Simulation summary

Crystal; Symmetry; Method; Average volume per atom [Å³ per atom]
rhombohedral Sc5Tl3O12; No. 148; r²SCAN; 13.0